DFT results

## zinc-blende GaSb (space group F-43m), vacancy of Sb next to interstitial H, charge +2, atom: Sb with 4 Ga at 2.61 to 2.69 Å, 4.4 Å from the defect
r²SCAN ΔSCF results
remark: such values missed their lab check, which had only other elements; one k-point can split like atoms by about 0.3 eV
Sb 3d core-electron binding energy shift (ΔCEBE) relative to the pristine lattice: 0.47 eV
Sb 3d BE shift due to initial-state effects, relative to the perfect lattice: 0.49 eV
ΔEB(Sb 3d) due to final-state effects (vs. the pristine host): -0.02 eV